Calculated properties

Sn3SiGe4 [P3m1], +1% uniaxial strain along [0001] / GGA-PBE / DOS within ~0.2 eV of EF 0.189 states/eV per atom / strain energy per atom 0.657 meV per atom / applied uniaxial stress (σ > 0 for tension) 0.898 GPa
Ti4VCrC4 [No. 12], -1.2% (001) biaxial strain / LDA / DOS within ~0.2 eV of EF 0.530 states/eV per atom / strain energy per atom 4.568 meV per atom / average in-plane normal stress (+ tensile, − compressive) -6.043 GPa